Computed values

Formula  Symmetry  System  Theory  ΔV/V0 at shear strain γ = 1.4% [%]  ΔV/V0 at shear strain γ = 3.5% [%]  ΔV/V0 at shear strain γ = 7% [%]  ΔV/V0 at shear strain γ = 10.5% [%]  ΔV/V0 at shear strain γ = 14% [%]  ΔV/V0 at shear strain γ = 17.5% [%]
zinc(II) oxide (ZnO)  #186  wurtzite, (0001)[11̄00] shear under constant 2 GPa hydrostatic tension, other stress components relaxed, stress and strain relative to the hydrostatic state  r²SCAN  0.0  -0.1  -0.2  -0.5  -0.9  -1.4